Task: estimate the HSE06 on r2SCAN geometries result for a Zn atom (bonded to 4 O at 1.96 to 2.12 Å) (the lower in coupling of 2 such) in amorphous oxide of Ga and Zn in the atomic ratio 1:5 (melt-quench model no. 4, without defects) (remark: such values missed their lab check; a learned potential made the glass).
Answer: C_Q(⁶⁷Zn) 22.3 MHz

Task: estimate the HSE06 on r2SCAN geometries result for a Zn atom (bonded to 4 O; 2.70 Å from the defect) at an O vacancy holding two H (charge 0; as two H on metals; the missing O was bonded to 2 In and 2 Zn; nearest metals In at 2.2 Å, In at 2.2 Å, Zn at 2.4 Å, Zn at 3.1 Å and Zn at 3.1 Å) in amorphous 2:1:3 indium-gallium-zinc oxide (remark: such values missed their lab check; a learned potential made the glass).
Answer: C_Q(⁶⁷Zn) 15.6 MHz